Calculated properties

B2 MgRh, neutral Mg vacancy, 32-atom supercell; PBE; mean outward shift of the defect site's first shell of neighbours -0.114 Å; largest shift of a host atom 0.114 Å
rhombohedral TiNbC2 (R-3m), neutral antisite Nb on the Ti sublattice, 28-atom supercell; r²SCAN; mean outward shift of the defect site's first shell of neighbours 0.021 Å; largest shift of a host atom 0.021 Å